rhombohedral Bi2MnTiO6 in R3 / r2SCAN+U / average volume per atom 13 Å3/atom
CaRuB4 in Pbam / r²SCAN / real part ε_1 of the complex permittivity for 633 nm light 6.4 / ε_2 at 633 nm 15
rhombohedral Ti6Al7 in R-3m / r²SCAN / plasma frequency ω_p 1.55 eV / rms Fermi velocity ⟨v_F²⟩^(1/2) 1.67 ×10⁵ m/s / resistivity–mean free path product (ρλ) 37.6 ×10⁻¹⁶ Ω m² / ω_p,min 1.06 eV / ω_p,max 1.75 eV / ρλ product along the best axis 30.9 ×10⁻¹⁶ Ω m²
trigonal ZrAu6Al2 in P-3m1 / r²SCAN / DOS at E_F with SOC 0.42 per eV per atom